{"compound": "NaCaIrH6", "space_group": "F-43m", "system": "neutral H interstitial, 72-atom cell", "method": "r2SCAN+D3(BJ)", "calculated widest band gap in the vicinity of the Fermi level [eV]": 3.677, "calculated occupied-unoccupied gap [eV]": 0.000}
{"compound": "inverse Heusler Mn2CoGe", "system": "Zn atom occupying a Co lattice site, 25% Zn", "method": "GGA-PBEsol", "remark": "doubtful", "a-axis lattice constant [angstrom]": 5.706, "⟨d_NN⟩ (dopant site, 8-fold coordination) [angstrom]": 2.518, "relative change in volume per atom [%]": 3.150}